First-principles data

SiO2/Si(001), O atom (bonded to 2 Si at 1.62 to 1.63 Å with an angle of 128°; 2.9 Å from the defect's centre; 2.1 Å into the amorphous SiO2 from the interface) at an O dangling bond (backed by one Si) with F in place of the O (charge 0; 3.9 Å into the amorphous SiO2 from the interface) in a stack by DFT-HSE06 (remark: one small model of the interface) → q_IAO(O) in the ground state -0.91 e